| Compound | Space group | System | Functional | Remark | Result |
|---|---|---|---|---|---|
| AsB2Ga2N2Sb | Cm | - | PET-OMat-S (machine-learned potential) | - | G_H 72.25 GPa; E_VRH 178.0 GPa; maximum zone-centre phonon frequency ω_max of the modelled cell 827.6 cm-1; formation energy referenced to the P3m1 phases of GaBNSb and GaBNAs 19.53 meV/atom; VRH Poisson's ratio 0.232; polycrystalline longitudinal sound velocity 6.087 km/s |
| Cd4HgSSe4 | R3m | - | Stillinger-Weber (force field) | - | elastic tensor component C44 27.16 GPa; VRH Poisson's ratio 0.269; polycrystalline longitudinal sound velocity 3.937 km/s; S-wave velocity of the polycrystalline material 2.214 km/s; Debye temperature (elastic) 243.9 K |
| LiTl2GaF6 (lithium thallium gallium fluoride) | P-3m1 | - | WC | doubtful: it includes the strain energy of another functional's geometry | E_form -2.31 eV per atom |
| NiGe2 (nickel germanide) | Pnnm | constrained to the PtGe2 lattice | HISS | - | calculated energy band gap 0.00 eV |